At the HSE06 hybrid DFT level, polar orthorhombic (Pca21) Hf0.5Zr0.5O2 with Ca on 6.25% of the cation sites and compensating vacancies on 3.12% of the O sites (stress-free, one quasi-random Hf15Zr15Ca2O62 cell, single domain, axis 1 the long one and 3 along the polarization as counted from fluorite) (remark: not checked against measurements) shows an elastic constant C44 of 85 GPa, an elastic constant C55 of 71 GPa and an elastic constant C66 of 104 GPa.

According to r2SCAN+rVV10, CO adsorption on Si<sub>0.5</sub>Ge<sub>0.5</sub>(100), each dimer OH-terminated at Si and H-terminated at Ge, in an alternating (zigzag) arrangement along the row (coverage 0.82 per nm², intact) (remark: one random arrangement of the alloy; at best metastable, as a reacted form is lower in r2SCAN+rVV10) has a net Bader charge on the adsorbate of 0.01 e and a vacuum level shift on adsorption of 0.01 eV.

At the LAK on r2SCAN geometries level, a Zn atom (bonded to 4 O and 1 H; to 4 O without the defect; 1.97 Å from the defect) at interstitial H (charge -1; as H on metal; nearest metals Zn at 1.8 Å, Zn at 2.0 Å, Ga at 2.0 Å, Ga at 2.8 Å and Zn at 3.1 Å) in a-InGaZnO<sub>4</sub> (cooling rate 3 K/ps) (remark: such values missed their lab check; a learned potential made the glass; usually not the lowest form at this charge; the sign means little, as η is near 1) shows a quadrupole coupling C_Q of ⁶⁷Zn of 20.9 MHz.

According to r2SCAN+rVV10, wurtzite GaN with 33.3% Y on the cation sublattice ((0001) film at -1% biaxial strain, one quasi-random Ga32Y16N48 cell, single domain) (remark: not checked against measurements) has a piezoelectric constant e33 of 1.63 C/m², a piezoelectric constant e31 of -0.76 C/m², a piezoelectric constant e15 of -0.48 C/m² and a piezoelectric constant e31,f of a clamped film of -1.64 C/m².

At the LC-ωPBE-D3(BJ)/SMD//B3LYP-D4 with no outer waters and a literature proton hydration energy level, the deprotonation of aqueous C<sub>6</sub>H<sub>8</sub>NO<sub>6</sub>⁻ to give C<sub>6</sub>H<sub>7</sub>NO<sub>6</sub>²⁻ and H⁺ (ligand, in any protonation state: nitrilotriacetate) (remark: the same calculation in ωB97M-V/SMD missed its lab check; the method's mean absolute error on like measurements is 3.8 log units) shows a pKa at 25 °C of 5.3.

At the RPBE//r2SCAN+rVV10 level, the reaction O(surface) + Br2(g) → 2 Br(surface) + 1/2 O2(g) on initially bare wurtzite ZnO(10-10) after replacing 0.7 O per nm² by 2 Br apiece (1.34 nm² cell) (remark: not checked against measurements) shows a mean reaction energy (from zero up to this coverage) of -0.67 eV.

According to B3LYP-D4/C-PCM, TS2 of the aqueous Si(NH<sub>2</sub>)<sub>2</sub>F-N(SiH<sub>3</sub>)<sub>2</sub> + H2O reaction assisted by H<sub>3</sub>PO<sub>4</sub> (Si–N cleavage, cluster model of SiN_x) (3 further explicit waters, etchant at 1 mol/L, associative path; at this point: H transfer) has a Si-N distance (bond to the leaving group) of 1.744 Å and a magnitude of the imaginary frequency of 622 cm-1.

According to HSE06 (relaxed in HSE06), substitutional F at the O site in a-InGaZnO with In:Ga:Zn = 2:1:3 (at an O site originally bonded to Ga at 1.87 Å, Zn at 1.97 Å, Zn at 2.02 Å, Zn at 2.20 Å, Fermi level at the conduction band minimum, against ½F2 and ½O2) (remark: a learned potential made the glass; not checked against measurements; one site in one model; includes a lasting rearrangement of the glass) has a formation energy (charge -1) of 0.20 eV.

According to ωB97M-V//ωB97X-D3(BJ), the gas-phase dissociative ionization e⁻ + AlH(SMe) → AlH + SMe⁺ + 2 e⁻ (remark: not checked against measurements) has a thermochemical threshold energy at 0 K of 11.42 eV.

At the rev-vdW-DF2 level, the surface reaction CH<sub>3</sub>NH<sub>2</sub>_ads → CH<sub>3</sub>_ads + NH<sub>2</sub>_ads on Al<sub>3</sub>Ti(110), Al termination shows a C-N distance in the transition state (breaking bond) of 2.29 Å, a magnitude of the transition state's imaginary frequency (rigid slab) of 599 cm-1, a net Bader charge on the adsorbate in the transition state of -0.61 e and a zero-point correction to the forward barrier of -0.21 eV.

At the scalar-relativistic PBE0 level, the phosphorus–iron neutral-atom pair in isolation (lowest electronic state found, spin-unrestricted) (remark: unlike r2SCAN's) shows a net number of unpaired spins (1.1 Å apart) of 3 and a net number of unpaired spins (1.6 Å apart) of 5.

At the HSE06 on r2SCAN geometries level, an In atom (with a share of the trapped electrons; neighbours O at 2.13, 2.15, 2.27 and 2.35 Å; nearest metal Zn at 2.70 Å; 6.16 Å from the defect) at interstitial H (charge -1; as a hydroxyl; nearest metals Zn at 2.4 Å, In at 2.5 Å, Zn at 2.6 Å, In at 2.6 Å and Zn at 2.8 Å) in amorphous indium-zinc oxide (1:3 In:Zn) (remark: such values missed their lab check, which had only other elements; a learned potential made the glass; metals trap two of the electrons, and in HSE06 such forms are almost never as stable as charge +1; includes a lasting rearrangement of the glass) shows a quadrupole coupling C_Q of ¹¹⁵In of 189 MHz and a field-gradient asymmetry η of 0.73.